formula, system, theory, remark, formation energy E_f of the defect with charge +1 for a Fermi level at the top of the valence band [eV], formation energy E_f of the defect with charge 0 for a Fermi level at the top of the valence band [eV], formation energy E_f of the defect with charge -1 for a Fermi level at the top of the valence band [eV], formation energy E_f of the defect with charge -2 for a Fermi level at the top of the valence band [eV]
tetragonal TiMg₂O₄, "oxygen self-interstitial, under the most favorable growth conditions for the defect", r2SCAN with HSE06 band edges, further charges may be stable, 1.40, 2.76, 6.41, 9.91